Simulation summary

| compound | system | method | remark | nuclear quadrupole coupling constant (NQCC) of gallium-69 [MHz] | Voronoi spin population of the atom [electrons] |
|---|---|---|---|---|---|
| hexagonal gallium(III) nitride | nearest-neighbor Cd_Ga–Fe_Ga pair, charge -1, spin 5/2, about Cs symmetry, nucleus: Ga with 4 N at 1.90 to 1.95 Å, 3.24 Å from the atom with the most spin, mean of 2 alike | r²SCAN on HSE06 geometries | - | -11.3 | 0.010 |
| beta-gallium(III) oxide | nearest-neighbor Fe_Ga–In_Ga pair, charge +1, spin 2, on the Ga site with 6 O at a mean 2.00 Å and the Ga site with 6 O at a mean 2.00 Å, about C1 symmetry, nucleus: Ga with 6 O at 1.91 to 2.13 Å, 3.03 Å from the atom with the most spin | PBEsol on HSE06 geometries | the ground state is unsure | 12.5 | 0.006 |